Calculated properties

## Cu2CdSiS4 (Pmn2_1), substitutional gold on the silicon site (AuSi), 1 out of 4
r²SCAN results
lattice constant a: 7.595 Å
lattice constant b: 6.490 Å
lattice constant c: 6.324 Å
mean distance from the doped site to its 4 nearest neighbours: 2.410 Å
change in volume per atom: 1.941 %

## SrMgSi (Pnma)
r²SCAN results
lattice constant a: 7.820 Å
lattice constant b: 4.599 Å
lattice constant c: 8.467 Å

## CaSc2O4 (Cmcm), substitutional cadmium on the calcium site (CdCa), 1 out of 6
r²SCAN results
lattice constant a: 3.107 Å
lattice constant b: 10.27 Å
lattice constant c: 10.38 Å
mean distance from the doped site to its 6 nearest neighbours: 2.395 Å
change in volume per atom: -0.136 %

## V7Ir (I4/mmm)
r²SCAN results
lattice constant a: 4.209 Å
lattice constant c: 11.93 Å